DFT results

| Formula | Space group | Case | Method | Remark | Result |
|---|---|---|---|---|---|
| HfSiO4 | I41/amd | Ti on Hf's site next to a vacancy of O, charge +1, spin 1/2, about Cs symmetry, nucleus: O with 1 Si at 1.62 Å, 1 Ti at 2.02 Å and 1 Hf at 2.20 Å, 2.02 Å from the atom with the most spin | hybrid DFT (HSE06) | - | principal ¹⁷O hyperfine value (smallest in size) 2.96 MHz; principal ¹⁷O hyperfine value (middle in size) 6.48 MHz; principal ¹⁷O hyperfine value (largest in size) 8.79 MHz; core-polarization part of the isotropic ¹⁷O hyperfine coupling 0.09 MHz |
| reactant complex of the gas-phase ligand exchange Hf(N(CH3)2)4 + SiH2I2 → Hf(N(CH3)2)3I + SiH2IN(CH3)2 | - | S = 0 | ωB97M-V//ωB97X-D3(BJ) | not checked against measurements | enthalpy at 298 K relative to the separated reactants -44.0 kJ/mol |
| γ-InSe (R3m) with Cd on 2% of the In sites (3.4×10²⁰ cm⁻³) | - | bulk layered crystal, periodic array of neutral dopants, site beside 3 Se and 1 In (in its layer's upper half, along z), at the undoped r2SCAN+rVV10 lattice, site symmetry 3m, no spin-orbit coupling | LAK on r2SCAN+rVV10 geometries | not checked against measurements; another form is close in energy, and other methods may prefer it | band velocity relative to the undoped band's (corrected for the array's band folding, at the Fermi surface) 0.98; spectral weight kept by the unfolded band (at the Fermi surface) 88 %; share of the band on Cd (at the Fermi surface) 2.7 %; share of the band on the replaced atom before doping (at the Fermi surface) 0.6 % |
| RuOF<sub>4</sub> + SiH<sub>2</sub>Cl<sub>2</sub> → RuH(O)F<sub>3</sub> + SiHCl<sub>2</sub>F (gas-phase ligand exchange) | - | - | transition-state theory with Eckart tunneling on PBE0-D3(BJ)//ωB97X-D3(BJ) | not checked against measurements | log10 of the rate constant in cm³ molecule⁻¹ s⁻¹ (100 °C, high-pressure limit) -21.7; log10 of the rate constant in cm³ molecule⁻¹ s⁻¹ (200 °C, high-pressure limit) -20.2; log10 of the rate constant in cm³ molecule⁻¹ s⁻¹ (300 °C, high-pressure limit) -19.2; log10 of the rate constant in cm³ molecule⁻¹ s⁻¹ (400 °C, high-pressure limit) -18.5 |
| amorphous In-Ga-Zn oxide (In:Ga:Zn = 1:1:4) | - | In atom (neighbours O at 2.08, 2.09, 2.12, 2.14 and 2.22 Å; nearest metal Zn at 2.96 Å), defect-free, quenched sample 5 | HSE06 ΔSCF on r2SCAN geometries | not checked against measurements; a learned potential made the glass | core-level In 3d binding-energy shift (relative to its element's mean in the defect-free film) -0.04 eV |
| alpha-alumina | R-3c | Cr<sub>Al</sub>, charge +2, spin 1/2, about C1 symmetry, nucleus: O with 3 Al at 1.88 to 2.02 Å and 1 Cr at 1.94 Å, 1.94 Å from the atom with the most spin | hybrid DFT (HSE06) | - | principal ¹⁷O hyperfine value (smallest in size) 1.26 MHz; principal ¹⁷O hyperfine value (middle in size) -4.44 MHz; principal ¹⁷O hyperfine value (largest in size) 8.64 MHz; core-polarization part of the isotropic ¹⁷O hyperfine coupling -1.88 MHz |
| amorphous In-Zn oxide (In:Zn = 5:1) | - | O atom (neighbours In at 2.12 Å (which has 5 O), In at 2.23 Å (6 O), In at 2.40 Å (6 O), In at 2.43 Å (6 O); 1.73 Å from the defect) at an O vacancy with one H 4.1 Å away (charge +1; as H on metal; the missing O was bonded to 4 In; the metals nearest to the vacant site are In at 2.2 Å, In at 2.3 Å, In at 2.5 Å, In at 2.7 Å and Zn at 2.9 Å) | HSE06 on r2SCAN geometries | such values missed their lab check; a learned potential made the glass; the sign means little, as η is near 1 | quadrupole coupling C_Q of ¹⁷O 1.48 MHz; field-gradient asymmetry η 0.96 |
| amorphous mixed oxide of indium, gallium and zinc in the atomic proportions 3:1:1 | - | O atom (bonded to 3 In; 2.78 Å from the defect) at interstitial H (charge -1; as a hydroxyl; nearest metals Ga at 2.5 Å, In at 2.6 Å, In at 2.6 Å, Ga at 2.6 Å and In at 3.1 Å) | DFT (r2SCAN) | not checked against measurements; a learned potential made the glass; metals trap two of the electrons, and in HSE06 such forms are almost never as stable as charge +1; without the cell's charged background, about 0.2 eV higher per unit of positive charge; with the core hole its sign may differ | initial-state O 1s binding-energy shift (relative to its element's mean in the defect-free film) -0.65 eV; initial-state O 1s binding-energy shift (relative to the same atom without the defect) 0.28 eV |
| Cu | Fm-3m | adsorbed atomic Br on the (111) surface, unreconstructed, with the B step (close-packed, with a triangular microfacet), on the vicinal (332) surface with terraces 11.7 Å wide, one Br per 7.6 Å of step, with Br in the terrace's middle, in an hcp hollow, bonded to 3 Cu of the terrace | DFT-PBEsol | - | height above the unrelaxed terrace 1.96 Å; shortest Br-Cu distance 2.47 Å |
| (101) surface of α-cristobalite SiO<sub>2</sub> with 4.9 Q³ silanols/nm² | - | band of the symmetric Zr-C stretch of CH bonded to two C and Zr (mixed with the skeletal bend at Zr bonded to five C, two N and O; one mode per cell) at the reacting site after the step O-SiMe3* + ZrCp(NMe2)3 → O-Zr(C5H5)(NMe2)2* + SiMe3(NMe2) (earlier: SiMe3(NMe2) binds at O-H and loses NMe2 as HNMe2), A<sub>cell</sub> = 1.6 nm² | r2SCAN+rVV10 | such values missed their lab check in r2SCAN+rVV10; the product may have lower forms; less sure, as it couples to atoms that were held | harmonic wavenumber 327 cm-1; harmonic wavenumber with D in place of H 304 cm-1 |
| the aqueous oxidation of the Si-Si bond of SiH-Si at a corner of a ten-atom cage cut from silicon and capped with H, as on a (111) face (a cluster model of silicon) by H2O2 with NH3 | - | 3 further explicit waters, etchant at 1 mol/L, its parts already together, an alternative to the lowest path found, multistep oxidation | PBE0-D3(BJ)/SMD//B3LYP-D4 | this method missed its lab check | Gibbs energy barrier at 25 °C (largest rise from the reactants or any minimum reached first) 80.8 kJ/mol |
| WO<sub>2</sub>Cl<sub>2</sub>* → WO<sub>2</sub>Cl* + Cl* on O-precovered, Si-terminated tetragonal WSi<sub>2</sub>(112) (12.9 O/nm²) | - | lateral cell area: 1.24 nm² | r2SCAN+rVV10//rev-vdW-DF2 | this method puts whole depositions too far uphill; the surface itself rearranges; an adsorbed state may be short-lived; it may split as it lands; the layer rearranges into a higher form than its reference, and a lower one may exist; may include a further rebuilding of the surface | reaction energy (each species adsorbed separately) -1.73 eV |